## C26H20N2O4S4 (C2/c)
rev-vdW-DF2 results
calculated smallest valence-to-conduction band gap at the same k-point: 1.220 eV

## NaLaRuH$_6$ (F$\bar{4}$3m)
WC results
electron effective mass m*: 0.70 m_0

## ZrSiC$_2$ (P6$_3$mc)
PET-OMAD-S (machine-learned potential) results
Voigt–Reuss–Hill shear modulus: 57.49 GPa
E$_{VRH}$: 153.9 GPa
elastic stiffness constant C$_{11}$: 269.8 GPa
elastic stiffness constant C$_{12}$: 80.27 GPa
elastic stiffness constant C$_{13}$: 117.5 GPa
elastic stiffness constant C$_{33}$: 256.8 GPa

## ordered Cd$_{0.625}$Hg$_{0.375}$S (P3m1), P3m1-type order, 12% pairs of dissimilar atoms
TPSSh results
remark: doubtful: it includes the strain energy of another functional's geometry
energy per atom referenced to the P3m1-ordered phase with 25% unlike pairs: -0.494 meV per atom

## Ba3SrRh2O9 (P-3m1)
PBEsol results
net magnetization: 0.27 Bohr magnetons per atom

## RuIr2Ge (Fm-3m)
WC results
net magnetization: 0.38 Bohr magnetons per atom

## Li$_2$RaGeSe$_4$ (I$\bar{4}$2m)
HSE06 results
calculated bandgap: 2.45 eV

## ZnHg2SSe2 (Cmc21)
r2SCAN results
volume: 25.9 Å³ per atom

## Ta$_5$VCo$_{10}$ (Immm), (001) biaxial strain, ε = +3%
PBEsol results
lattice parameter a: 6.929 Å
cell length b: 7.917 Å
lattice parameter c: 7.447 Å
density: 12.56 g/cc
avg. NN distance r$_{NN}$: 2.484 Å
minimum first-shell distance around V: 2.458 Å

## Fe$_5$SnAl$_4$ (P4/mmm)
LDA results
remark: doubtful: it includes the strain energy of another functional's geometry
heat of formation: -0.27 eV per atom

## BaLuAgS$_3$ (Cmcm), (001) biaxial strain, ε = +1%
r2SCAN results
volume: 24.1 Å³ per atom

## silicon diselenide (P2$_1$/c)
PBEsol results
calculated smallest valence-to-conduction band gap at the same k-point: 2.003 eV

## CsRb$_2$Au$_3$Sb$_2$ (R$\bar{3}$m), in the CsK$_2$Au$_3$Sb$_2$ lattice
HSE06 results
avg. NN distance r$_{NN}$: 3.078 Å
mean distance between the rubidium site and the 14 closest atoms: 3.798 Å

## AgZnNbO$_4$ (I$\bar{4}$)
r2SCAN results
calculated smallest valence-to-conduction band gap at the same k-point: 2.986 eV

## VSn$_4$ (I$\bar{4}$2m), +2% [100] uniaxial strain
LDA results
net magnetization: 0.00 Bohr magnetons per atom

## Ge$_3$SnSe$_2$Te$_2$ (P4mm), +0.8% [110] uniaxial strain
PET-OMat-S (machine-learned potential) results
volume: 27.2 Å³ per atom